Simulation summary

At the optB88-vdW level, CaZnSn (F-43m, #216) shows an electronic density of states near the Fermi level (within about 0.2 eV) of 0.133 states/eV per atom.

At the OFR2 level, NbO (Pm-3m) shows an electronic density of states near the Fermi level (within about 0.4 eV) of 0.403 states/eV per atom.

At the rev-vdW-DF2 level, a (110)-oriented ZrTiPdIn surface (P4mm, #99) (6.4 Å film) shows an electronic density of states near the Fermi level (within about 0.2 eV) of 0.880 states/eV per atom.

At the DFT-LDA level, Ti3Cr5 (Im-3m, #229) shows an electronic density of states near the Fermi level (within about 0.4 eV) of 1.480 states/eV per atom.

At the DD-r²SCANH level, S substituting for Se in Ga2SiSe (I-42d) (1 in 16) shows a theoretical widest gap in the density of states around E_F of 1.806 eV and a theoretical occupied-unoccupied gap of 1.806 eV.

According to DFT (PBEsol), a neutral Pt monovacancy (VPt) in PtAu2 (I4/mmm, #139) (27-atom cell) has an electronic density of states near the Fermi level (within about 0.4 eV) of 0.513 states/eV per atom.

According to r2SCAN meta-GGA, CaNi2In2 (I4/mmm, #139) has an a-axis lattice constant of 4.344 Å and a lattice parameter c of 10.41 Å.

At the r²SCAN+rVV10 level, a (11-20)-oriented BaAlSnH surface (P3m1, #156) (4.6 Å film) shows a theoretical bandgap of 0.58 eV.

According to MS-PBEl, As on the O site (As_O) (site 1 of 3) in Mg3V2O8 (Cmce, #64) (1 in 16) has a total spin magnetic moment of the cell of 1 μ_B and a largest single-site spin moment (m_max) of 0.352 μ_B.

At the r2SCAN meta-GGA level, a (010)-oriented Y2PtGa2 surface (C2/m, #12) (4.3 Å film) shows an average nearest-neighbor distance of 2.647 Å, a vertical distance between the film's topmost and bottommost nuclei of 3.015 Å and a minimum interatomic distance of 2.477 Å.

At the HSE06 hybrid DFT level, a (10-11)-oriented Mo3N2 surface (R-3m, #166) (7.3 Å film) (remark: doubtful: it includes the strain energy of another functional's geometry) shows a surface energy γ of 2.83 J/m^2.

According to r²SCAN+D3(BJ), P on the Se site (PSe) in Te2Se (R3m, #160) (1 in 16) has a ΔE_sub of 1.34 eV.

At the DFT (PBEsol) level, a neutral O monovacancy (VO) in Y3AlO (Pm-3m, #221) (40-atom cell) shows an electronic density of states near the Fermi level (within about 0.4 eV) of 0.584 states/eV per atom.

At the DD-r²SCANH level, Cs2NiCl5 (I4mm, #107) shows a magnetic moment of 0.12 μB/atom.

According to PBEsol+DMFT, a neutral vanadium monovacancy (v_V) in TaNb2VN4 (P-6m2, #187) (32-atom cell) has a max. long-lived d moment (PM state) of 0.503 μ_B and a largest instantaneous d-shell magnetic moment of 1.741 μ_B.

At the r²SCAN+rVV10 level, neutral Sr on the Pb site (SrPb) in Sr3PbTe4 (P4/mmm, #123) (32-atom cell, from the pure elements) shows a formation enthalpy of -3.09 eV.

According to r2SCAN meta-GGA, a neutral Zn monovacancy (VZn) (site 2 of 2) in ScZn2SbO6 (R3, #146) (40-atom cell, from the pure elements) has a formation enthalpy of 6.07 eV.

According to r²SCAN+SOC, a (110)-oriented Ti2WRu surface (P4/mmm, #123) (4.3 Å film) has a work function Φ of 4.14 eV.

At the HSE06 hybrid DFT level, Na substituting for Cd in AgCdInSe3 (Cm) (1 in 6) shows a ΔE_sub of 0.44 eV.

According to r2SCAN meta-GGA, a (010)-oriented Zr2N2O surface (C2/m, #12) (8.5 Å film) has an ionization energy of 4.70 eV.

At the r2SCAN meta-GGA level, Cs2CaZn2S4 (C2/m, #12) shows a G_VRH of 19.69 GPa, a Hill-averaged Young's modulus of 49.09 GPa, a Poisson's ratio (Voigt–Reuss–Hill average) of 0.246, a polycrystalline longitudinal sound velocity of 3.872 km s⁻¹, a shear sound speed (polycrystalline) of 2.246 km s⁻¹ and a Debye temperature from elastic constants of 248.3 K.

According to HSE06 hybrid DFT, a (110)-oriented FeCo2Ni2 surface (I4mm, #107) (3.5 Å film) (remark: doubtful) has a work function Φ of 4.29 eV.

According to AM05, the (110) surface of TaW2Mo (Fm-3m) (6.7 Å film) has a work function Φ of 4.45 eV.

At the DFT-LDA level, Cu4Pd2Co8NiPt (I4/mmm, #139) shows an enthalpy of formation of 0.12 eV atom⁻¹.

According to r²SCAN+SOC, Pd5Au4Ag2 (P-1, #2) (remark: doubtful: it includes the strain energy of another functional's geometry) has an enthalpy of formation of -0.12 eV atom⁻¹.

At the DFT (PBEsol) level, a (010)-oriented TiW2NbO8 surface (Cmm2, #35) (6.9 Å film) shows an electronic density of states near the Fermi level (within about 0.2 eV) of 0.536 states/eV per atom.

According to PET-OMat-S (machine-learned potential), CeNiAlSi3 (Cmcm, #63) (remark: doubtful: it relaxed to a cell whose proportions differ from the given one's by over 8%) has an enthalpy of formation of -0.49 eV atom⁻¹.

According to r²SCAN+D3(BJ), B on the N site (BN) in Zr2InN MAX phase (1 in 8) has an electronic density of states near the Fermi level (within about 0.4 eV) of 0.369 states/eV per atom.

According to HISS, a (001)-oriented Cs2MnSnTe4 surface (Fddd, #70) (19.0 Å film) has a magnetic moment of 0.62 μB/atom.

According to GAM, Co on the Ru site (CoRu) (13-fold site) in MoRu3Si2 (P4/mmm, #123) (1 in 12) has an electronic density of states near the Fermi level (within about 0.4 eV) of 0.467 states/eV per atom.

According to HSE03, a (010)-oriented Rb2ZnGe surface (Cmcm, #63) (19.6 Å film) has a theoretical bandgap of 0.00 eV.

According to r2SCAN meta-GGA, a neutral Y-on-Cu antisite (9-fold site) in YCu2Zn (Pnma) (32-atom cell) has an average outward movement of the atoms coordinating the defect site of 0.174 Å and a largest displacement of a host atom of 0.713 Å.